* KSbTe (P2_1/m, monoclinic): r2SCAN+rVV10 net spin moment 0.00 Bohr magnetons per atom
* Ir3PtGe4 (Pm): DFT (r2SCAN) net spin moment 0.00 Bohr magnetons per atom
* tungstic oxide (Aea2, orthorhombic): HSEsol net spin moment 0.00 Bohr magnetons per atom
* Ba2TcSi7O18 (P312): r2SCANh (remark: the magnetic order is undecided) net spin moment 0.11 Bohr magnetons per atom
* Pm3S4 (I-43d, cubic): r2SCAN+rVV10 (remark: 4f moments left out) net spin moment 0.00 Bohr magnetons per atom
* Rb2W3O12Se (P6_3, hexagonal): DFT (r2SCAN) net spin moment 0.00 Bohr magnetons per atom
* germanium monoarsenide (Pnnm, orthorhombic): hybrid DFT (HSE06) net spin moment 0.00 Bohr magnetons per atom
* Ba3Lu4O9 (R3): DFT (r2SCAN) net spin moment 0.00 Bohr magnetons per atom